According to PBEsol on HSE06 geometries, substitutional palladium on the titanium site in rutile (titanium dioxide) (charge -2, spin 1, about D2h symmetry, nucleus: Ti with 6 O at 1.86 to 2.00 Å, 3.57 Å from the atom with the most spin, mean of 4 alike) (remark: hardly checked against measurements for such a metal; the orbital term is left out, and may be large) has a ⁴⁷Ti anisotropic hyperfine coupling b (A∥ = a + 2b) of 0.47 MHz.